DFT results

crystal	symmetry	system	theory	remark	surface energy [J/m²]
gallium tin antimonide (GaSn$_2$Sb)	I-42d, no. 122	(110)-oriented surface, 11.2 Å thick layer	r²SCAN	-	0.63
Mn-Co-Ga compound MnCo$_5$Ga$_2$	I4/mmm, no. 139	(100)-oriented surface, 8.0 Å thick layer	PET-OMat-S (machine-learned potential)	-	1.70
Sc3AuIn2	P4/mmm	(110) surface, 9.4 Å film	HSE06	doubtful: it includes the strain energy of another functional's geometry	1.09
Ta-Al compound TaAl$_6$	I4/mmm, no. 139	(001)-oriented surface, 14.3 Å thick layer	MS-B86bl	doubtful: it includes the strain energy of another functional's geometry	1.16
Nb-Au-Al compound NbAuAl	I4mm, no. 107	(100)-oriented surface, 8.9 Å thick layer	r²SCAN	-	1.93
Ba-Cu-In compound BaCu$_2$In	R-3m, no. 166	(11-20)-oriented surface, 6.7 Å thick layer	HSE06	doubtful: it includes the strain energy of another functional's geometry	0.76
ZrAsS	Immm, no. 71	(100)-oriented surface, 7.2 Å thick layer	LDA	doubtful: it includes the strain energy of another functional's geometry	1.46
vacancy-ordered double perovskite rubidium hafnium chloride	Fm-3m, no. 225	(111)-oriented surface, 17.5 Å thick layer	TM	doubtful: it includes the strain energy of another functional's geometry	0.10
La4RuIr	Cmmm	(100) surface, 18.8 Å film	PET-OMat-S (machine-learned potential)	-	0.55
Ta-V-Mo compound Ta$_3$V$_2$Mo$_3$	Immm, no. 71	(010)-oriented surface, 9.0 Å thick layer	r²SCAN	-	2.78
Sc-Zr-Al compound Sc$_2$ZrAl$_5$	I4/mmm, no. 139	(100)-oriented surface, 4.1 Å thick layer	mBEEF	doubtful: it includes the strain energy of another functional's geometry	1.39
SrMgAg	P4/nmm	(100) surface, 4.5 Å film	PET-OMat-S (machine-learned potential)	-	0.51